DFT results

| compound | symmetry | functional | net magnetization [μB per atom] | experimental value |
|---|---|---|---|---|
| hcp nickel | P6_3/mmc | r²SCAN | 0.72 | Ni (fcc): saturation moment per atom 0.62 μB (total moment, extrapolated to 0 K, spontaneous magnetisation) |